First-principles data

Q: What does ωB97X-D3(BJ) give for the reaction of HfI4 with H2O2 to form Hf(OOH)I3 and HI in the gas phase?
A: The S(TS) − S(separated reactants) at 298 K and 1 bar on the singlet spin surface is -157.4 J/(mol K) and the zero-point energy correction to the activation enthalpy from separated reactants (singlet pathway) is -9.8 kJ mol⁻¹.

Q: What does optB88-vdW//rev-vdW-DF2 give for the AlH(CH3)2 adsorbate on the Al termination of Al3Ta(110) with an existing CH3O adlayer (8.6 CH3O nm⁻²) (1.4 nm² cell) (remark: the same calculation in rev-vdW-DF2 missed its lab check on clean surfaces; the surface itself rearranges; the layer rearranges into a higher form than its reference, and a lower one may exist; an adsorbed state may be short-lived; the layer has a lower arrangement that the search missed)?
A: The chemisorption or physisorption energy (negative if bound) is -0.89 eV.

Q: What does r2SCAN with a full core hole give for an O atom (neighbours Ga at 1.81 Å (which has 3 O), Ga at 1.85 Å (4 O), Zn at 1.92 Å (3 O); 2.54 Å from the defect) at an O vacancy (charge 0; the missing O was bonded to 3 Ga and 1 Zn; nearest metals Ga at 1.6 Å, Ga at 1.7 Å, Ga at 2.1 Å, Zn at 2.4 Å and Ga at 3.1 Å) in amorphous Ga-Zn oxide (Ga:Zn = 1:2) (1 eV broadening, energy scale calibrated to ZnO's measured peak) (remark: not checked against measurements; a learned potential made the glass)?
A: The O K-edge XANES peak height (absolute cross section, peak 1 of 4) is 1.04 Mb, the peak absorption cross section at the oxygen K edge (2nd peak out of 4) is 1.08 Mb, the peak absorption cross section σ_peak at the oxygen K edge (3rd peak out of 4) is 0.46 Mb and the photoabsorption cross-section σ at O K-edge peak 4 of 4 is 0.46 Mb.

Q: What does r2SCAN+rVV10//rev-vdW-DF2 give for O adatom overlayer on Al/Ru-terminated RuAl(110) (1.01 nm² cell) (remark: not checked against measurements; the surface itself rearranges; at best metastable in rev-vdW-DF2; lies above a mixture of thinner and denser layers in rev-vdW-DF2; may be far too high, as forms that rebuild the surface were set aside; the slab's lower magnetic state isn't used)?
A: The adsorbate formation energy averaged over the layer, 12.8 nm⁻², with the chemical potential set by O2(g) is -3.15 eV.

Q: What does HSE06+rVV10 on r2SCAN+rVV10 geometries give for Ga adatom on a free-standing 1T-ZrS2 monolayer with a nearest-neighbour S divacancy across the layer, one vacancy in the top and one in the bottom face (remark: not checked against measurements; may not be converged; the empty opening is metastable; assumes that the spin changes freely)?
A: The energy barrier for passing through the monolayer from the landing site is 0.21 eV.

Task: estimate the DFT-PBEsol result for randomly placed Ti atoms on Ru sites in Ru (space group P63/mmc) (6.2 per 100 lattice sites).
Answer: typical Ti–Ti NN distance 3.55 Å, typical interatomic distance from titanium to the closest ruthenium atom 2.63 Å and typical Ru–Ru NN distance 2.61 Å

Q: What does RPBE-D3//r2SCAN+rVV10 give for atomic N adsorbed on β-Si3N4(0001) with 6.0 Cl and 6.0 NH per nm² (coverage 0.67 per nm²) (remark: not checked against measurements; at best metastable, as a reacted form is lower in r2SCAN+rVV10; a bond of the surface opens)?
A: The E_slab+ads − E_slab − E_ads,free is -1.21 eV and the E_ads (vs. ½ N2) is 3.85 eV.

Task: estimate the r2SCAN ΔSCF on r2SCAN+rVV10 geometries result for a C atom (in C9H17N2Zr; bonded to 3 H and N; 1.8 Å above the adsorbate-free surface's top heavy atom; one of 3 alike) of the adsorbed product of the step O-H* + ZrCp(NMe2)3 → O-Zr(C5H5)(NMe2)2* + HNMe2 on hydroxylated bixbyite In2O3(111) substrate with 3.4 × 10¹⁴ bridging OH groups/cm² (coverage 0.56 per nm²) (remark: not checked against measurements; the product may have lower forms).
Answer: C 1s core-level shift (CLS) referenced to C with 3 H and one N as bonded neighbors in an isolated ZrCp(NMe2)3 molecule -0.94 eV, initial-state part of the C 1s shift (relative to C bonded to 3 H and N in gaseous ZrCp(NMe2)3) 0.11 eV and ΔEFS(C 1s) relative to C bonded to 3 H and N in gaseous CpZr(NMe2)3 -1.05 eV

Q: What does DFT (r2SCAN) give for O_i defect in amorphous Ga-Zn oxide, cation ratio Ga:Zn = 2:1 (at a site where it rests at charge 0 as a peroxide ion, with O bonded to Ga at 1.95 Å, Zn at 2.03 Å, Ga at 2.03 Å, and O bonded to Ga at 1.99 Å, Zn at 2.22 Å) (remark: a learned potential made the glass; not checked against measurements, and a related check on crystals missed; a single hole may be bound too weakly; one site in one model; includes a lasting rearrangement of the glass; a lower form of another sort isn't counted; the holes would rather be in the valence band)?
A: The (2-/-) charge transition level below the CBM is 1.95 eV and the (2-/-) charge transition level above the VBM is -0.01 eV.

Q: What does r2SCAN on r2SCAN+rVV10 geometries give for a Sn atom (bonded to 4 N, and to Si and Ni of the surface) of intact adsorbed Sn(NMe2)4 on clean (010)-oriented NiSi surface (Pnma convention, b shorter than a and c) (coverage 0.44 per nm²) (remark: the thin slab distorts; the surface is metastable, as it has a lower form; at best metastable, as a reacted form is lower)?
A: The ground-state q_Bader(Sn) is 1.71 e, the QTAIM charge of Sn in the presence of the core hole, including the hole's charge is 1.72 e and the Bader electrons gained by the adsorbate upon core-hole creation (overestimates the charge transfer) is 0.87.

Q: What does rev-vdW-DF2 give for the reaction MoO2(acac)2* → MoO2(CH3C(O)CHC(CH2)O)(acac)* + H* on Mo(321) precovered with 9.0 NH per nm² (1.67 nm² cell, acac: acetylacetonate) (remark: the layer rearranges into a higher form than its reference, and a lower one may exist; the search may have missed a lower arrangement of the layer)?
A: The stretched C-H bond length in the TS geometry (bond breaking) is 1.37 Å, the absolute value of the transition-state imaginary frequency, frozen slab is 813 cm⁻¹, the net adsorbate charge at the transition state from Bader analysis is -2.33 e and the ZPE correction to Ea,fwd is -0.14 eV.

Task: estimate the hybrid DFT (HSE06) result for Mg on Si's site next to Si on C's site in 4H-SiC (space group P63mc) (4H polytype, charge +3, spin 1/2, on the quasi-cubic site of C and the quasi-cubic site of Si, about Cs symmetry, nucleus: Si with 4 C at 1.82 to 1.97 Å, 1 Mg at 2.39 Å and 3 Si at 2.45 to 2.49 Å, part of the defect, 4.29 Å from the atom with the most spin) (remark: the isotropic part lacks core polarization).
Answer: ²⁹Si Fermi contact term 3.35 MHz and A_dip(²⁹Si) (A∥ = A_iso + 2A_dip) 0.23 MHz